Computed values

amorphous Ta0.7In0.3O2.2 on 4H-SiC was studied in r2SCAN with hybrid band edges (remark: a learned potential made the glass; this method failed a lab check: barrier for electrons), where its conduction-band edge of the insulator above that of the semiconductor equals 0.005 eV.
Within r2SCAN+rVV10 with HSE06 band edges, rhombohedral NaErS2(10-14)/cubic VFeSb(110) (remark: 4f levels left out) is found to have a valence-band edge of the film above that of the substrate of -1.77 eV and a conduction-band edge of the film above that of the substrate of -0.08 eV.
Within r2SCAN with HSE06 band edges, the Ga2AsP(110)/Zn interface (remark: this method failed a lab check: a barrier's change between two contacts on one III–V crystal; this method failed a lab check: a barrier's change between two nitrides or other such compounds on Si or Ge) is found to have an electron injection barrier of 1.14 eV and a hole injection barrier of 0.67 eV.
Within r2SCAN with HSE06 band edges, crystalline HfNbN2 on top of amorphous HfSiO4, interfacial oxygen 2 nm⁻² (remark: a learned potential made the glass; doubtful) is found to have a hole injection barrier of 4.404 eV.